{"compound": "hydroxylated α-cristobalite SiO2(101) (single silanols, 4.9 OH/nm²)", "system": "gain peak (mostly the O-H stretch of OH bonded to Si) in the infrared difference spectrum (after less before, reacting groups only, field normal to the surface, 20 cm-1 line width) of the step O-SiMe3* + SiCl4 → O-SiCl3* + SiMe3Cl (earlier: SiMe3(NMe2) binds at O-H and loses NMe2 as HNMe2), lateral cell size 1.6 nm²", "method": "r2SCAN+rVV10", "remark": "not checked against measurements; the product may have lower forms", "infrared intensity gained (per cell, as that of one line of the same height) [km/mol]": 42}